Simulation summary

U₂Al₃C₄ (space group P6₃/mmc); DFT (r2SCAN); U 6d partial density of states at the Fermi level per eV per U atom 0.32; U 5f partial density of states at the Fermi level per eV per U atom 2.77; Al 3p partial density of states at the Fermi level per eV per Al atom 0.019; C 2p partial density of states at the Fermi level per eV per C atom 0.051